Computed values

Task: estimate the HSE06+SOC result for a Ge/Zn$_{0.9375}$Hg$_{0.0625}$Se heterostructure, strained to Ge (110).
Answer: valence band offset E$_{v}$(Ge) − E$_{v}$(Zn0.9375Hg0.0625Se) 1.395 eV, calculated band gap of Ge 0.716 eV and calculated band gap of Zn0.9375Hg0.0625Se 2.078 eV

Q: What does r2SCAN+rVV10 give for Fd$\bar{3}$m C (100) on P6$_{3}$mc CdS (10$\bar{1}$0)?
A: The shortest interfacial contact distance is 1.70 Å.

Q: What does r2SCAN+rVV10 give for Fm$\bar{3}$m TiC (100) on Fm$\bar{3}$m ThP (100)?
A: The interfacial work of separation is 1.55 J m-2, the shortest interfacial contact distance is 2.64 Å and the contact potential difference is 1.73 eV.

Task: estimate the r2SCAN+rVV10 result for Cu$_{3}$Au (111)/SrMoO$_{4}$ (001) (scheelite structure) (remark: this method failed a lab check: a work of adhesion's change between two substrates).
Answer: interfacial work of separation 0.56 J m-2, work of adhesion W$_{ad}$ (at most 2γ_metal) 0.56 J m-2 and Young contact angle θ$_{Y}$ 131 °

Task: estimate the r2SCAN+rVV10 result for Pt (001)/Sb$_{2}$O$_{3}$ (100) (valentinite structure).
Answer: interfacial distance 2.00 Å

Q: What does HSE06+SOC give for an AlSb$_{0.5625}$As$_{0.4375}$/In$_{0.5}$Al$_{0.5}$As$_{0.875}$Sb$_{0.125}$ heterostructure, strained to InAs$_{0.875}$Sb$_{0.125}$ (001)?
A: The conduction band offset E$_{c}$(In0.5Al0.5As0.875Sb0.125) − E$_{c}$(AlSb0.5625As0.4375) is -0.501 eV, the valence band offset E$_{v}$(AlSb0.5625As0.4375) − E$_{v}$(In0.5Al0.5As0.875Sb0.125) is 0.050 eV, the calculated band gap of AlSb0.5625As0.4375 is 1.257 eV and the calculated band gap of In$_{0.5}$Al$_{0.5}$As$_{0.875}$Sb$_{0.125}$ is 0.805 eV.

Q: What does r²SCAN give for the GaAs (100)/Mo$_{3}$Si interface?
A: The interface energy is 1.29 J m-2.

Q: What does a dielectric-dependent hybrid+SOC give for a Pb$_{0.5}$Ca$_{0.5}$HfO$_{3}$/Y$_{0.5}$Bi$_{0.5}$Sc$_{0.75}$Lu$_{0.25}$O$_{3}$ heterostructure, strained to Y$_{0.5}$Bi$_{0.5}$Sc$_{0.75}$Lu$_{0.25}$O$_{3}$ (001) (remark: this method failed a lab check: barrier for electrons)?
A: The conduction band offset E$_{c}$(Y0.5Bi0.5Sc0.75Lu0.25O3) − E$_{c}$(Pb0.5Ca0.5HfO3) is -0.301 eV.